{"formula": "C₁₆H₂₀MnN₈O₆", "sg": "P-1, triclinic", "xc": "DFT-HSE06", "calculated Eg [eV]": 1.84}
{"formula": "FeLiRb₂F₆", "sg": "Fm-3m, cubic", "xc": "r2SCAN+U shifted to the HSE06 gap", "direct absorption onset at α = 10 μm⁻¹ [eV]": 6.19, "α_direct at λ = 589 nm [per μm]": 0.00, "η_max of an ideal 0.5 μm thick solar cell (direct transitions only) [%]": 0.0}
{"formula": "PbRb₄P₂Se₈", "sg": "Ibam, orthorhombic", "xc": "r2SCAN+rVV10", "first-order pressure coefficient of the electronic gap [meV/GPa]": -16.8, "calculated dE_g/d ln V [eV]": 0.36, "K [GPa]": 21.4}
{"formula": "Sn(SO4)2", "sg": "P21/c", "xc": "DFT-r2SCAN", "incompressibility [GPa]": 53}
{"formula": "Rh₂Y₂Si", "sg": "C2/c, monoclinic", "xc": "DFT-r2SCAN", "remark": "metallic, and in good metals electrons carry most of the heat", "Pugh's ratio B/G": 3.50, "longitudinal sound velocity vL [km s⁻¹]": 4.73, "transverse speed of sound [km s⁻¹]": 2.15, "average elastic wave velocity vm [km s⁻¹]": 2.43, "ΘD [K]": 269, "κph,min [W/m·K]": 0.70}
{"formula": "BiLa₃Te₂", "sg": "P-3m1, trigonal", "xc": "r2SCAN+rVV10", "imaginary part of the interband dielectric function at 3 eV": 7.2, "imaginary part of the interband dielectric function at 5 eV": 9.4}
{"formula": "ZnPt₂Rh", "sg": "P4/mmm, tetragonal", "xc": "DFT-r2SCAN", "ε1 at 633 nm": -9.2, "absorptive part ε2 of the complex permittivity for 633 nm light": 26}
{"formula": "MgAgCl₄", "sg": "P2₁/c, monoclinic", "xc": "r2SCAN+rVV10", "conduction-band effective mass at 11° from [10−1] [m₀]": 7.0, "electron effective mass me* along the b direction [m₀]": 12, "mn* at 30° to the bc-plane normal [m₀]": 15}
{"formula": "In₃AgBa₂", "sg": "Cm, monoclinic", "xc": "DFT-r2SCAN", "calculated Eg [eV]": 0.00}
{"formula": "C₁₆H₂₁BrO", "sg": "P2₁, monoclinic", "xc": "DFT-HSE06", "calculated Eg^dir [eV]": 4.62, "calculated band gap with SOC [eV]": 4.59}
{"formula": "AlRhCa", "sg": "Pnma, orthorhombic", "xc": "DFT-r2SCAN", "remark": "metallic, and in good metals electrons carry most of the heat", "Pugh's ratio B/G": 2.87, "longitudinal sound velocity vL [km s⁻¹]": 5.01, "transverse speed of sound [km s⁻¹]": 2.44, "average elastic wave velocity vm [km s⁻¹]": 2.74, "ΘD [K]": 304, "κph,min [W/m·K]": 0.76}
{"formula": "Al₂CaGe₂O₈", "sg": "P-3, trigonal", "xc": "DFT-r2SCAN", "first-order pressure coefficient of the electronic gap [meV/GPa]": 37.7, "calculated dE_g/d ln V [eV]": -3.76, "calculated V(∂Eg^dir/∂V) [eV]": -3.79, "K [GPa]": 99.7}
{"formula": "CrAlInF₆", "sg": "C2, monoclinic", "xc": "r2SCAN+U shifted to the HSE06 gap", "refractive index at 589 nm approximately along c*": 1.55, "n(589 nm) at 9° from the a axis": 1.57, "refractive index n along [010] at λ = 589 nm": 1.57}
{"formula": "CrAl₂S₄", "sg": "I-4, tetragonal", "xc": "DFT-r2SCAN", "ab-plane effective electron mass [m₀]": 6.6, "effective electron mass in the c direction [m₀]": 2.8}
{"formula": "In₂NbTi", "sg": "P4/mmm, tetragonal", "xc": "DFT-r2SCAN", "electronic density of states at the Fermi level N(EF) [per eV per atom]": 0.49}
{"formula": "CrW₂V", "sg": "P4/mmm, tetragonal", "xc": "DFT-r2SCAN", "remark": "metallic, and in good metals electrons carry most of the heat", "Pugh's ratio B/G": 2.33, "longitudinal sound velocity vL [km s⁻¹]": 5.62, "transverse speed of sound [km s⁻¹]": 2.94, "average elastic wave velocity vm [km s⁻¹]": 3.29, "ΘD [K]": 406, "κph,min [W/m·K]": 1.1}
{"formula": "Pt₄PdBa₂Sb₃", "sg": "P-4m2, tetragonal", "xc": "DFT-r2SCAN", "average Bader volume of Ba [Å^3]": 24.7, "average Bader volume of Pd [Å^3]": 19.7, "average Bader volume of Pt [Å^3]": 24.6, "average Bader volume of Sb [Å^3]": 22.3}
{"formula": "Zn₃PdHf₄", "sg": "P4/mmm, tetragonal", "xc": "DFT-r2SCAN", "local magnetic moment on Pd [μB]": 0.09}
{"formula": "Ga₄InAu₃Ba₂", "sg": "P-4m2, tetragonal", "xc": "DFT-r2SCAN", "volume-normalized absorption cross section of a small nanosphere in water (400–700 nm) [μm²/μm³]": 20, "volume-normalized absorption cross section of a small nanosphere in water (700–1350 nm) [μm²/μm³]": 5.9}
{"formula": "Sn₂Ni₂Y", "sg": "I4/mmm, tetragonal", "xc": "DFT-r2SCAN", "imaginary part of the interband dielectric function at 3 eV": 12, "imaginary part of the interband dielectric function at 5 eV": 11}
{"formula": "Fe₂ErB₂", "sg": "I4/mmm, tetragonal", "xc": "DFT-r2SCAN", "ε1 at 633 nm": 4.0, "absorptive part ε2 of the complex permittivity for 633 nm light": 21}
{"formula": "Cr₂FeTe₄", "sg": "C2/m, monoclinic", "xc": "DFT-r2SCAN", "average Bader volume of Fe [Å^3]": 13.1, "average Bader volume of Cr [Å^3]": 12.4, "average Bader volume of Te [Å^3]": 33.3}
{"formula": "ZrTi4Zn", "sg": "P4/mmm", "xc": "DFT-r2SCAN", "imaginary part of the interband dielectric function at 0.5 eV": 85, "imaginary part of the interband dielectric function at 0.75 eV": 41, "imaginary part of the interband dielectric function at 1 eV": 35, "imaginary part of the interband dielectric function at 1.25 eV": 36, "imaginary part of the interband dielectric function at 1.5 eV": 34, "imaginary part of the interband dielectric function at 2 eV": 21}
{"formula": "Ag₃CaBa₂Sb₄", "sg": "P-4m2, tetragonal", "xc": "r2SCAN+rVV10", "mean ε2 over 800–2500 nm (interband only, no Drude term)": 3.2}